First-principles data

Q: What does DFT (LDA) give for a sheet of Ga4Te2SeS in Cm (2 layers) (remark: doubtful)?
A: The valence band maximum below the vacuum level is 5.36 eV.

Q: What does DFT-PBEsol give for the (11-20) surface of GaBSb2 in P3m1 (7.9 Å film)?
A: The valence band maximum below the vacuum level is 4.61 eV.

Q: What does DFT-PBE give for the (11-20) surface of In2N5Y3 in No. 166 (film 6.9 angstroms in thickness)?
A: The valence band maximum below the vacuum level is 3.60 eV.

Q: What does DFT-PBEsol give for the (11-20) surface of MnZnSe2 in P3m1 (6.1 Å film)?
A: The valence band maximum below the vacuum level is 5.00 eV.

Task: estimate the DFT-PBE result for the (010) surface of Mg5S3Se2 in Cm (6.1 Å film).
Answer: valence band maximum below the vacuum level 5.93 eV

Task: estimate the DFT-PBEsol result for the (110) surface of InN3ScY in No. 107 (film 7.0 angstroms in thickness).
Answer: valence band maximum below the vacuum level 3.75 eV

Q: What does hybrid DFT (HSE06) give for the (001) surface of Ge2O6Ti in No. 5 (film 5.9 angstroms in thickness)?
A: The valence band maximum below the vacuum level is 8.95 eV.

Task: estimate the DFT (r2SCAN) result for the (110) surface of chalcopyrite copper indium sulfide (film 5.9 angstroms in thickness).
Answer: valence band maximum below the vacuum level 5.35 eV
In the lab, CuInS2 (I-42d) shows an ionisation energy of 5.05 eV.

Q: What does DFT-PBE give for the (11-20) surface of GaAlSb2 in R3m (8.8 Å film)?
A: The valence band maximum below the vacuum level is 4.69 eV.

Task: estimate the PBE+D3 result for a nanosheet of GaInSeTe in No. 156 (1L) (remark: doubtful).
Answer: valence band maximum below the vacuum level 5.13 eV

Task: estimate the DFT-PBEsol result for the (010) surface of ordered Cd0.5Zn0.5O in No. 31 (film 6.1 angstroms in thickness).
Answer: valence band maximum below the vacuum level 5.71 eV

Q: What does HSE06@PBE give for a nanosheet of I2Li4O in No. 139 (1L)?
A: The valence band maximum below the vacuum level is 6.66 eV.

Task: estimate the hybrid DFT (HSE06) result for a neutral Se-on-Ge antisite in a sheet of GeSSe (under -1% of biaxial strain in its plane, 36-atom cell) (remark: doubtful).
Answer: valence band maximum below the vacuum level 6.17 eV

Task: estimate the rev-vdW-DF2 result for a nanosheet of Bi5SbSeTe8 in No. 8 (1L).
Answer: valence band maximum below the vacuum level 5.24 eV

Q: What does PBE+D3(BJ) give for a nanosheet of Bi3SbSe3Te3 in No. 6 (1L) (remark: doubtful)?
A: The valence band maximum below the vacuum level is 5.70 eV.

Task: estimate the DFT-PBE result for the (010) surface of GaAl3PAs3 in Cm (6.0 Å film).
Answer: valence band maximum below the vacuum level 5.36 eV